Calculations on the transition state of the gas-phase ligand exchange Sc(N(CH3)2)3 + Si2H6 → ScH(N(CH3)2)2 + CH3N(CH3)SiH2SiH3 (singlet path) with ωB97X-D3(BJ) yield an unsigned imaginary frequency ν_i of 77 cm-1, a Sc–Si bond length (additional bond between the reactants) of 2.88 Å, a Sc-Si Mayer bond order (extra bond between the reactants) of 0.23 and a Σq_Hirshfeld (atoms of reactant 1) of 0.03 e.
With ωB97X-D3(BJ), we obtain for the saddle point for the gas-phase BBr₃ + CH₃CH₂OH → BBr₂OCH₂CH₃ + HBr protonolysis reaction (singlet-state reaction) an unsigned imaginary frequency ν_i of 943 cm-1 and a Σq_Hirshfeld (atoms of reactant 1) of -0.23 e.
Calculations on the first transition state in the aqueous cleavage of the Zr-O bond of ZrF3-OZr(OH)3 (a cluster model of ZrO2) by H3PO4 (3 further explicit waters, etchant at 1 mol/L, a path on which the metal first binds the new group; at this point: Zr-O forms) with B3LYP-D4/C-PCM yield an imag. freq. (abs. value) of 61 cm-1 and an attack angle relative to the bond to the leaving group of 70 degrees.
Calculations on the gas-phase transition structure for abstraction by F from Ta(CH₃O)₅, forming Ta(CH₃O)₄(HCHO) and HF (along the doublet reaction coordinate) with ωB97X-D3(BJ) yield an unsigned imaginary frequency ν_i of 523 cm-1, a Ta–F bond length (additional bond between the reactants) of 2.17 Å, a Ta-F Mayer bond order (extra bond between the reactants) of 0.46, a Σq_Hirshfeld (atoms of reactant 1) of 0.20 e and a summed atomic spin populations Σρ_spin of the reactant 1 fragment of 0.90.